Simulation summary

PdRhLa2 (P2_1/m, monoclinic) by DFT-r2SCAN → bulk modulus 74 GPa
C10H11Cl4CuN3 (P-1, triclinic) by r2SCAN+rVV10 → calculated band gap 1.31 eV
NH4WCl6 (C2/c, monoclinic) by DFT-HSE06 → calculated band gap 1.35 eV
Sn3Ge2Te6 (R-3m, rhombohedral) by r2SCAN+rVV10 → formation energy -0.16 eV/atom
Sn3NbHf4 (I4/mcm, tetragonal) by DFT-r2SCAN → nearest neighbours (Nb–Nb) 2.78 Å, nearest neighbours (Sn–Sn) 2.78 Å, nearest neighbours (Nb–Sn) 2.90 Å, nearest neighbours (Hf–Sn) 2.92 Å
WTl2RbCl8 (P2/m, monoclinic) by r2SCAN+U+rVV10 → energy above hull 103 meV/atom, density 4.42 g/cm³
PdNiAgO4 (Imma, orthorhombic) by DFT-HSE06 → calculated least direct gap 0.90 eV
Cd2PbK3F9 (P-3m1, trigonal) by DFT-r2SCAN → field gradient Vzz (Pb) -15.5 ×10²¹ V/m², field gradient's asymmetry (Pb) 0.00, field gradient Vzz (Cd) 1.62 ×10²¹ V/m², field gradient's asymmetry (Cd) 0.00